{"compound": "amorphous HfO2 with 6.7 F per nm²", "system": "reaction F* + HfCl4 → Cl* + HfFCl3 at a full inhibitor layer of aniline (bound by aniline → aniline*; 3.3 per nm²), 1.19 nm² cell", "method": "r2SCAN+rVV10", "remark": "one patch of a glass that a learned potential made; the slab has a lower form", "Bader partial charge on the reacting F atom in the transition-state structure [e]": -0.76, "Bader partial charge on the reacting Cl atom in the transition-state structure [e]": -0.69}